First-principles data

Task: estimate the r²SCAN result for interstitial H in amorphous InGaZnO4 of low density (5.53 g/cm³) (charge -1, as a hydroxyl whose O is bonded to Ga at 1.87 Å, In at 2.24 Å, with the next O 1.6 Å from H) (remark: a learned potential made the glass; this method's wavenumbers just missed their lab check).
Answer: O-H stretching mode frequency (harmonic) 2703 cm-1, r(O–H) 1.019 Å and q_Bader(H) 0.62 e